First-principles data

bare Cu(111) slab, reaction C3H7O* + H2O → iPrOH + OH* at a full inhibitor layer of isopropanol (bound by iPrOH → C3H7O* + ½ H2; 3.4 per nm²), 1.48 nm² cell, gas at 10 Pa; transition-state theory on r2SCAN+rVV10 (remark: this method missed its lab check on layers' densities and losses); Arrhenius activation energy of the reaction from the adsorbed state (250 °C) 0.12 eV; log10 of the prefactor of the reaction from the adsorbed state in s⁻¹ (250 °C) 11.1; log10 of the rate constant of the reaction from the adsorbed state in s⁻¹ (250 °C) 9.9; log10 of the reverse rate constant in s⁻¹ (250 °C) 11.9; Arrhenius activation energy of desorption of the gaseous product (250 °C) 0.81 eV; log10 of the prefactor of desorption of the gaseous product in s⁻¹ (250 °C) 17.6
bare Ru(0001), reaction Ru(cymene)(chd) → C16H21Ru* + H* (by C-H scission; Ru(cymene)(chd) = (1,3-cyclohexadiene)(p-cymene)ruthenium) at a full inhibitor layer of bis(dimethylamino)dimethylsilane (bound by SiMe2(NMe2)2 → SiC6H17N2* + ½ H2; 1.9 per nm²), less one molecule per cell,, 1.57 nm² cell, gas at 10 Pa; transition-state theory on r2SCAN+rVV10 (remark: not checked against measurements; from a constrained structure, not a true saddle; the top may be a constrained point on the way into the layer; with estimated vibrations); Arrhenius activation energy of the reaction from the adsorbed state (250 °C) 0.73 eV; log10 of the prefactor of the reaction from the adsorbed state in s⁻¹ (250 °C) 12.3; log10 of the rate constant of the reaction from the adsorbed state in s⁻¹ (250 °C) 5.3; log10 of the reaction probability per collision (250 °C) -1.0
amorphous HfO2 with 6.7 OH/nm², reaction O-H* + Hf(NO3)4 → O-Hf(NO3)3* + HNO3 at a full inhibitor layer of butanethiol (bound by BuSH + OH* → C4H9S* + H2O; 3.3 per nm²), less one molecule per cell,, 1.19 nm² cell, gas at 10 Pa; transition-state theory on r2SCAN+rVV10 (remark: not checked against measurements; a higher saddle may lie on the way; an unconfirmed saddle; one patch of a glass that a learned potential made; with estimated vibrations); Arrhenius activation energy of the reaction from the adsorbed state (250 °C) 0.48 eV; log10 of the prefactor of the reaction from the adsorbed state in s⁻¹ (250 °C) 13.1; log10 of the rate constant of the reaction from the adsorbed state in s⁻¹ (250 °C) 8.4; log10 of the reaction probability per collision (250 °C) 0.0
(3 OH + 1 H2O) per 4 top Ga atoms on GaN(0001), reaction O-H* + Hf(NMe2)4 → O-Hf(NMe2)3* + HNMe2 (with further changes of bonds; Hf(NMe2)4 = tetrakis(dimethylamido)hafnium), 1.05 nm² cell, gas at 10 Pa; transition-state theory on rev-vdW-DF2//r2SCAN+rVV10 (remark: this method missed its lab check on sticking probabilities; a lower path may exist; a lower, reacted state exists; the polar slab has an unscreened field; the slab has a lower form); Arrhenius activation energy of the reaction from the adsorbed state (250 °C) 0.24 eV; log10 of the rate constant of the reaction from the adsorbed state in s⁻¹ (250 °C) 10.4; log10 of the reaction probability per collision (250 °C) -5.6
amorphous Al2O3 with 7.2 OH/nm², reaction O-H* + Ru(acac)2(CO)2 → O-Ru(acac)(CO)2* + Hacac (Ru(acac)2(CO)2 = bis(acetylacetonato)dicarbonylruthenium), 2.22 nm² cell, gas at 10 Pa; transition-state theory on ωB97M-V//r2SCAN+rVV10 (remark: r2SCAN+rVV10 missed its lab check on sticking probabilities; one patch of a glass that a learned potential made; the slab has a lower form); Arrhenius activation energy of the reaction from the adsorbed state (250 °C) 1.77 eV; log10 of the rate constant of the reaction from the adsorbed state in s⁻¹ (250 °C) -2.9; log10 of the reverse rate constant in s⁻¹ (250 °C) 5.8; log10 of the reaction probability per collision (250 °C) -11.5
amorphous TiO2 with 4.1 OH/nm², functionalized by O-H* + MoOCl4 → O-MoOCl3* + HCl, reaction MoOCl3* + H2 → MoHOCl2* + HCl, 1.46 nm² cell, gas at 10 Pa; transition-state theory on rev-vdW-DF2//r2SCAN+rVV10 (remark: not checked against measurements; an unconfirmed saddle; one patch of a glass that a learned potential made; with estimated vibrations); Arrhenius activation energy of the reaction from the adsorbed state (250 °C) 0.72 eV; log10 of the rate constant of the reaction from the adsorbed state in s⁻¹ (250 °C) 4.5; log10 of the reverse rate constant in s⁻¹ (250 °C) 12.5; log10 of the reaction probability per collision (250 °C) -9.0
bare W(110), reaction [C7H5O2]* + MoCl5 → Cl* + [C7H5O2]MoCl4* at a full inhibitor layer of benzoic acid (bound by PhCOOH → C7H5O2* + ½ H2; 2.0 per nm²), 1.48 nm² cell, gas at 10 Pa; transition-state theory on optB88-vdW//r2SCAN+rVV10 (remark: not checked against measurements; from a constrained structure, not a true saddle; with estimated vibrations); Arrhenius activation energy of the reaction from the adsorbed state (400 °C) 0.57 eV; log10 of the rate constant of the reaction from the adsorbed state in s⁻¹ (400 °C) 8.9; log10 of the reverse rate constant in s⁻¹ (400 °C) 8.8; log10 of the forward rate per site in s⁻¹, ignoring the reverse reaction (400 °C) 4.1
Si(100)-2×1 fully covered by H–Si–Si–NH2 dimers with the same orientation along the row, reaction N-H* + MoO2Cl2 → N-MoO2Cl* + HCl, 1.18 nm² cell, gas at 10 Pa; transition-state theory on optB88-vdW//r2SCAN+rVV10 (remark: r2SCAN+rVV10 missed its lab check on sticking probabilities); Arrhenius activation energy of the reaction from the adsorbed state (250 °C) 0.41 eV; log10 of the rate constant of the reaction from the adsorbed state in s⁻¹ (250 °C) 8.9; log10 of the reaction probability per collision (250 °C) -0.7
O-terminated TiN(111) with 1 ML O on the sites of the next N layer and H on 1/3 of the O atoms, reaction C5H13O3Si* + H2 → C5H14O3Si + H* at a full inhibitor layer of trimethoxy(propyl)silane (bound by Si(nPr)(OMe)3 + H* → SiC5H13O2* + CH4O; 1.8 per nm²), 1.62 nm² cell, gas at 10 Pa; transition-state theory on optB88-vdW//r2SCAN+rVV10 (remark: r2SCAN+rVV10 missed its lab check on layers' densities and losses); Arrhenius activation energy of the reaction from the adsorbed state (250 °C) 2.59 eV; log10 of the rate constant of the reaction from the adsorbed state in s⁻¹ (250 °C) -14.4; log10 of the reverse rate constant in s⁻¹ (250 °C) 1.7; Arrhenius activation energy of desorption of the gaseous product (250 °C) 1.37 eV; log10 of the rate constant of desorption of the gaseous product in s⁻¹ (250 °C) 6.4; log10 of the reaction probability per collision (250 °C) -26.8
hydrogen-passivated Si0.5Ge0.5(100)-(2×1) surface with a single H on every dimer atom, reaction Si-H* + PH2(tBu) → Si-PH(tBu)* + H2 (PH2(tBu) = (tert-butyl)phosphine), 1.22 nm² cell, gas at 10 Pa; transition-state theory on optB88-vdW//r2SCAN+rVV10 (remark: r2SCAN+rVV10 missed its lab check on sticking probabilities; one random arrangement of the alloy; with estimated vibrations); Arrhenius activation energy of the reaction from the adsorbed state (250 °C) 1.77 eV; log10 of the rate constant of the reaction from the adsorbed state in s⁻¹ (250 °C) -5.1; log10 of the reverse rate constant in s⁻¹ (250 °C) -1.7; log10 of the reaction probability per collision (250 °C) -17.8
amorphous WO3 slab with a surface OH density of 4.1 per nm², modeling the native oxide on tungsten, reaction O-H* + MoO2Cl2 → O-MoO2Cl* + HCl at a full inhibitor layer of trimethoxy(propyl)silane (bound by Si(nPr)(OMe)3 + H* → SiC5H13O2* + CH4O; 2.0 per nm²), 1.46 nm² cell, gas at 10 Pa; transition-state theory on HSE06-D3(BJ)//r2SCAN+rVV10 (remark: not checked against measurements; from a constrained structure, not a true saddle; one patch of a glass that a learned potential made; with estimated vibrations); Arrhenius activation energy of the reaction from the adsorbed state (400 °C) 1.02 eV; log10 of the rate constant of the reaction from the adsorbed state in s⁻¹ (400 °C) 5.6; log10 of the reaction probability per collision (400 °C) -7.0
hydroxylated wurtzite ZnO(0001), with 5.6 bridging OH per nm², reaction Ru(tmm)(CO)3 → RuC7H6O3* (in which the surface's O-H bond parts; Ru(tmm)(CO)3 = tricarbonyl(trimethylenemethane)ruthenium) at a full inhibitor layer of (dimethylamino)trimethylsilane (bound by SiMe3(NMe2) + H* → SiC3H9* + C2H7N; 2.8 per nm²), less one molecule per cell,, 1.44 nm² cell, gas at 10 Pa; transition-state theory on HSE06-D3(BJ)//r2SCAN+rVV10 (remark: not checked against measurements; the polar slab has an unscreened field; with estimated vibrations); Arrhenius activation energy of the reaction from the adsorbed state (250 °C) 0.57 eV; log10 of the rate constant of the reaction from the adsorbed state in s⁻¹ (250 °C) 6.4; log10 of the forward rate per site in s⁻¹, ignoring the reverse reaction (250 °C) 0.2